[PBEsol] polar Pca2₁ ZrO2 containing Cd on 3.12% of cation sites together with compensating O-site vacancies on 1.56% of O sites, zero external stress, single Zr31CdO63 SQS cell, lowest-lying free (unconstrained) switching path found, 32-f.u. cell (remark: not checked against measurements): ferroelectric switching barrier = 28.1 meV per formula unit